First-principles data

PBE predicts that CuZn₆O₇ [No. 44] has a density of 5.463 g/cm3, an avg. NN distance rNN of 1.991 angstrom, an a-axis length of 3.270 angstrom, a b-axis length of 22.90 angstrom, a length of lattice vector c of 4.609 angstrom and a ⟨dNN⟩ (Cu site, 4-fold coordination) of 1.998 angstrom.
r²SCAN predicts that B1 RbI has a density of 3.475 g/cm3, an avg. NN distance rNN of 3.702 angstrom, an a-axis length of 7.404 angstrom and a ⟨dNN⟩ (I site, 6-fold coordination) of 3.702 angstrom. Experimentally, it has a density of 3.55 g/cm³ (NaCl type) and a = 7.34 Å (rock-salt, 298 K, powder X-ray diffraction).
PBEsol gives ScAl₆C₂Te₂ [No. 6] a density of 4.055 g/cm3, an avg. NN distance rNN of 2.216 angstrom, an a-axis length of 7.595 angstrom, a b-axis length of 3.191 angstrom, a length of lattice vector c of 8.846 angstrom and an angle β between the conventional lattice vectors a and c of 111.8 °.
PBEsol predicts that KVSe₂ [No. 15] has a density of 3.776 g/cm3, an avg. NN distance rNN of 2.614 angstrom, an a-axis length of 7.127 angstrom, a b-axis length of 11.82 angstrom, a length of lattice vector c of 5.653 angstrom and an angle β between the conventional lattice vectors a and c of 113.7 °.